| crystal | symmetry | case | theory | remark | result |
|---|---|---|---|---|---|
| Ca4Al6O12(O2) | Fmm2 | (010) surface | r2SCAN | - | surface energy γ 1.28 J m⁻² |
| cubic Al6Cd4O13 | I-43m | - | r2SCAN | - | density ρ 4.18 g cm⁻³; formation energy with respect to competing phases 34 meV atom⁻¹; cohesive energy Ec 5.29 eV atom⁻¹ |
| monoclinic MgNb2O6 (magnesium niobate) | C2/c | ion: O, by: vacancy, directions: 1 | HSE06 (on a learned potential's structures, which DFT didn't relax again where its forces were small, with any size correction from that potential's own relaxations, and in HSE06's lattice) | here with no correction for the supercell's size | V_O hopping barrier E_mig for the easiest percolating pathway at the HSE06 level 0.46 eV |
| tetragonal Be4Mg3SrSi8P16 | P-4 | - | LAK | - | density ρ 2.43 g cm⁻³; formation energy with respect to competing phases 142 meV atom⁻¹ |
| Cu2MgSiTe4 | I-42m | - | HSE06 | - | theoretical direct band gap 1.65 eV |
| Cr2B9P13 | P3m1 | - | r2SCAN | - | formation energy -0.43 eV atom⁻¹ |
| hexagonal W2N3 (ditungsten trinitride) | P6_3/mcm | hydrogen at an interstitial site (H_i) | r2SCAN | - | binding energy of a single interstitial H atom -0.18 eV; relaxation volume of one H interstitial 2.1 Å3; difference in total cell magnetic moment (with minus without one interstitial H atom) 0.00 μ_B |
| tetragonal AgTmS2 | I4_1md | - | HSE06 | 4f levels left out | theoretical direct band gap 3.20 eV |
| cubic BiNaSe2 | Fd-3m | - | r2SCAN+rVV10 | - | magnetic moment per atom 0.00 μ_B/atom |
| Li3RuIr6 | P-6m2 | - | r2SCAN+rVV10 | - | bulk modulus B 183 GPa |
| AlCr2O5 | Cmcm | - | r2SCAN | - | bulk modulus B 206 GPa |
| tetragonal Sn3Co8Mn3BaSb2 | P4/mmm | - | r2SCAN | - | E_surf for the lowest-energy termination of the most easily formed face 0.43 J m⁻²; work function Φ for the most stable facet and termination 1.90 eV |
| HfGe2O6 | P42/mnm | - | r2SCAN | - | magnetic moment per atom 0.00 μ_B/atom |
| tetragonal Al2Zn10LiCs | I4/m | - | r2SCAN+rVV10 | - | magnetic moment per atom 0.00 μ_B/atom |
| tetragonal Hg2GeSiP4 | I-4 | - | r2SCAN+rVV10 | - | magnetic moment per atom 0.00 μ_B/atom |
| Ni3GaSb | P-6m2 | (21-30) surface, no spin | r2SCAN | - | surface energy γ 1.57 J m⁻² |
| Sc2BiO | P4/nmm | - | r2SCAN | - | bulk modulus B 94 GPa |
| hexagonal ScBi (scandium bismuthide) | P6_3/mmc | - | r2SCAN+rVV10 | - | bulk modulus B 65 GPa |
| triclinic Mo16Ta2H3Te24(100) surface | P-1 | - | RPBE | - | RPBE-calculated oxygen adsorption energy ΔE_O* -0.51 eV; RPBE-calculated carbon adsorption energy ΔE_C* 3.65 eV; difference in energy of adsorption (C minus O) at the GGA-RPBE level 4.17 eV |
| trigonal Ti8B16H | P3m1 | - | r2SCAN | - | V/N 8.2 A^3/atom |
| orthorhombic LuGe2O5F | Pnma | - | r2SCAN | - | density ρ 7.36 g cm⁻³; formation energy with respect to competing phases 72 meV atom⁻¹; cohesive energy Ec 5.56 eV atom⁻¹ |
| cubic Bi15RuLa32Sb16 | Pm-3m | - | r2SCAN+rVV10 | - | density ρ 7.09 g cm⁻³; formation energy with respect to competing phases 32 meV atom⁻¹; cohesive energy Ec 4.86 eV atom⁻¹; total density of states (TDOS) at EF 0.14 per eV per atom |
| orthorhombic NiZrScSi4Te2 | Cmmm | - | r2SCAN | - | magnetic moment per atom 0.00 μ_B/atom |
| tetragonal BeN2O6 | I-42d | - | r2SCAN+rVV10 | - | theoretical band gap 4.35 eV |
| KBaRh3PtBi4 | P1 | - | r2SCAN+rVV10 | - | formation energy -0.38 eV atom⁻¹ |
| cubic HfMgCa3Si3O12 | Ia-3 | - | an estimate of Ce³⁺'s light (r2SCAN+U ΔSCF and a learned potential's force constants) | - | estimated Stokes shift of the Ce³⁺ emission 0.32 eV; estimated FWHM of each of the two Ce³⁺ emission bands at room temperature 240 meV |
| rhombohedral BaNiO3 (barium nickelate) | R-3m | - | r2SCAN | - | modulus of elasticity in shear 47 GPa; elastic modulus 124 GPa |
| triclinic RhPb15S32(1-10) surface | P1 | - | r2SCAN | - | surface energy γ 0.29 J m⁻² |
| orthorhombic Ag2Ba2O5 | Pbam | - | HSE06 | - | theoretical direct band gap 0.63 eV; theoretical band-gap energy (incl. SOC) 0.29 eV |
| tetragonal ThBiO | P4/nmm | - | r2SCAN+rVV10 | - | magnetic moment per atom 0.00 μ_B/atom |
| tetragonal Bi2SnIn4Te | P-42m | - | r2SCAN+rVV10 | - | theoretical band gap 0.00 eV |
| tetragonal Sc2DyK3O6 | I-42d | - | HSE06 | 4f moments left out | magnetic moment per atom 0.00 μ_B/atom |